{"compound": "lithium bismuth sulfide (Li3BiS3)", "space_group": "P-31m", "method": "r2SCAN", "E_f [eV/atom]": -1.08}
{"compound": "strontium bismuth vanadium oxide (Sr3Bi2V3O14)", "space_group": "P-1", "method": "r2SCAN", "volumetric mass density [g cm⁻³]": 5.47, "decomposition energy (negative if stable) [meV/atom]": 50, "cohesive energy of the solid [eV/atom]": 5.44, "Fermi-level density of states [per eV per atom]": 0.21}
{"compound": "sulvanite-type copper tantalum telluride", "method": "MPB, on r2SCAN with the gap of HSE06", "lower wavelength bound of a waveguide's anomalous-dispersion regime [nm]": 831}
{"compound": "KCrO3F", "space_group": "P1", "method": "HSE06+D3", "net magnetic moment μ [μ_B/atom]": 0.00}